Ag4HgGe2S7 (Cc); DFT-r2SCAN; powder SHG coefficient 32.2 pm/V; maximum SHG coefficient d for parallel pump and harmonic polarizations 57.3 pm/V; Miller δ 0.136 pm/V
AgHg₂BS₄ (Pmn2₁, no. 31); DFT-r2SCAN; strongest IR peak position 596 cm⁻¹; infrared intensity IIR of the strongest IR-active phonon 516 km/mol; sum of IR intensities 2968 km/mol; max. polar LO freq. 632 cm⁻¹